We ran HSE06+D3(BJ) on V$_\text{Mo}^{×}$ (next to 4 S and 2 Se) in ordered W$_{0.25}$Mo$_{0.75}$S$_{0.75}$Se$_{1.25}$ (Cm, no. 8) (24-atom cell, from the pure elements) (remark: doubtful: it includes the strain energy of another functional's geometry) and found that its ΔE$_{f}$ is 6.60 eV.

When V$_\text{Sr}^{×}$ in SrPdGe$_{3}$ (I4mm, no. 107) (25-atom cell, from the pure elements) is calculated with LDA (remark: doubtful: it includes the strain energy of another functional's geometry), the ΔE$_{f}$ is 3.73 eV.

When a neutral N vacancy in NaTaN2 (I-42d) (32-atom cell, from the pure elements) is calculated with MACE-MPA-0 (machine-learned potential), the ΔE$_{f}$ is 3.30 eV.

We ran SG4 on a neutral Se vacancy in Cu2Ga2SeTe3 (C2) (32-atom cell, from the pure elements) (remark: doubtful: it includes the strain energy of another functional's geometry) and found that its ΔE$_{f}$ is 2.63 eV.

When V$_\text{As}^{×}$ (site 2 of 2) in ordered NbAs$_{0.5}$P$_{0.5}$ (C2, no. 5) (36-atom cell, from the pure elements) is calculated with r2SCAN (remark: doubtful), the ΔE$_{f}$ is 3.79 eV.

When a neutral Tl vacancy (site 1 of 3) in Sr5Tl3 (Fmmm) (32-atom cell, Tl-rich) is calculated with r2SCAN, the ΔE$_{f}$ is 1.43 eV.

When a neutral Kr interstitial in ZrPd12Bi3 (P4/mmm) (32-atom cell, from the pure elements) is calculated with PBEsol, the ΔE$_{f}$ is 6.21 eV.

We ran PBEsol on V$_\text{P}^{×}$ in B$_{6}$PAs$_{3}$Sb$_{2}$ (P3m1, no. 156) (48-atom cell, from the pure elements) (remark: doubtful: the cell, or its vacuum, may be too small for this result) and found that its ΔE$_{f}$ is 3.91 eV.